r²SCAN+rVV10 predicts that NbS2Cl2 in C2/m has an electrons per atom (filled shells, Nb 4d) of 3.9, an electrons per atom (filled shells, S 3p) of 4.1, a band centre from the valence band top (filled shells, S 3p) of -4.10 eV, an electrons per atom (filled shells, Cl 3p) of 5.4 and a band centre from the valence band top (filled shells, Cl 3p) of -3.50 eV.
r²SCAN gives ordered Hf₀.₅Ti₀.₅CoIrZn in P4̄m2 (remark: metallic, and in good metals electrons carry most of the heat) a bulk over shear modulus of 2.67, a longitudinal sound speed of 4.67 km/s, a transverse sound speed of 2.33 km/s, a mean sound speed of 2.62 km/s, a Debye temperature of 323 K and a minimum lattice thermal conductivity of 0.89 W/(m K).
r²SCAN gives Mg6Sn5Bi in Immm (remark: metallic, and in good metals electrons carry most of the heat) a bulk over shear modulus of 6.02, a longitudinal sound speed of 3.33 km/s, a transverse sound speed of 1.23 km/s, a mean sound speed of 1.39 km/s, a Debye temperature of 144 K and a minimum lattice thermal conductivity of 0.39 W/(m K).
r²SCAN+rVV10 shifted to the HSE06 gap predicts that PbInI<sub>2</sub>Cl in Cmcm has a refractive index at 589 nm (along a) of 2.82, a refractive index at 589 nm (along b) of 2.73 and a refractive index at 589 nm (along c) of 2.54.
r²SCAN gives MnFeRu<sub>4</sub>Ga<sub>2</sub> in P4/mmm a field gradient Vzz (Ru) of -0.33 ×10²¹ V/m², a field gradient's asymmetry (Ru) of 0.68, a quadrupole coupling size (Ru) of 3.68 MHz and a highest NQR line (Ru) of 1.03 MHz.
r²SCAN + spin-orbit coupling gives C15H18INO in P-1 a r2SCAN gap with the coupling of 3.22 eV.
r²SCAN gives Sr<sub>2</sub>ZrTcO<sub>6</sub> in P4/mmm a nearest neighbours (Tc–O) of 1.98 Å, a nearest neighbours (Zr–O) of 2.03 Å and a nearest neighbours (Sr–O) of 2.82 Å.
r²SCAN gives LaYCu<sub>2</sub>O<sub>4</sub> in P-3m1 a bulk over shear modulus of 4.01, a longitudinal sound speed of 5.46 km/s, a transverse sound speed of 2.36 km/s, a mean sound speed of 2.67 km/s, a Debye temperature of 311 K and a minimum lattice thermal conductivity of 0.87 W/(m K).